First-principles data

formula & space group & measured & functional & remark & bulk-to-shear modulus ratio & v_l [km/s] & transverse wave speed c_T [km/s] & mean sound speed [km/s] & θ_D [K] & κ_min [W/(m K)] \\
\hline
orthorhombic Ca₂Co₅Si₄ & Fmmm, no. 69 & - & r2SCAN meta-GGA & metallic, and in good metals electrons carry most of the heat & 1.62 & 6.60 & 3.84 & 4.26 & 518 & 1.3 \\
monoclinic SrMoO₃(HAsO₄)·H₂O & C2/c, no. 15 & - & r2SCAN meta-GGA & - & 3.65 & 3.93 & 1.76 & 1.99 & 257 & 0.78 \\
Se2S & C2 & - & r²SCAN+rVV10 & - & 1.89 & 2.84 & 1.58 & 1.76 & 177 & 0.38 \\
rhombohedral RbLuSe₂ & R-3m, no. 166 & - & r²SCAN+rVV10 & - & 1.57 & 3.66 & 2.15 & 2.38 & 231 & 0.47 \\
tetragonal SrPtN & P4₂/mmc, no. 131 & - & r2SCAN meta-GGA & metallic, and in good metals electrons carry most of the heat & 2.22 & 4.46 & 2.37 & 2.64 & 296 & 0.72 \\
tetragonal Pd₂NbGa & P4/mmm, no. 123 & - & r2SCAN meta-GGA & metallic, and in good metals electrons carry most of the heat & 2.80 & 5.21 & 2.56 & 2.88 & 346 & 0.94 \\
skutterudite NdOs₄Sb₁₂ & - & Debye temperature 255 K (skutterudite, calorimetric, fit with separate Einstein term for Nd, specific heat fit) & r2SCAN meta-GGA & metallic, and in good metals electrons carry most of the heat & 1.83 & 4.46 & 2.51 & 2.79 & 287 & 0.63 \\
cubic NbNiCuIn & F-43m, no. 216 & - & r2SCAN meta-GGA & metallic, and in good metals electrons carry most of the heat & 3.08 & 5.12 & 2.44 & 2.74 & 332 & 0.92 \\